DFT results

Calculations on monoclinic Ca2Sn2Se3Te3 (space group Cm) with LDA yield an electronic density of states near the Fermi level (within about 0.2 eV) of 0.203 states/eV per atom. Calculations on cubic LiAlH4 (space group P-43m) (-0.75% biaxial strain in the (110) plane) with MACE-MPA-0 (machine-learned potential) yield a strain energy Es of 0.104 meV/atom and an average in-plane stress (σxx + σyy)/2 (tensile > 0) of -0.192 GPa.